Task: estimate the r2SCAN+rVV10 result for KPbCoO4 [P2/c].
Answer: Raman scattering efficiency of the strongest peak above 50 cm⁻¹ 6157.1 10⁻⁹ per cm and steradian, total Raman scattering efficiency above 50 cm⁻¹ (excluding LO modes) 16391.5 10⁻⁹ per cm and steradian, integrated intensity of the dominant Raman line normalised to the sum over all lines above 50 cm⁻¹ (LO lines excluded) 38 % and ω_max(Γ) without LO-TO splitting 582 cm⁻¹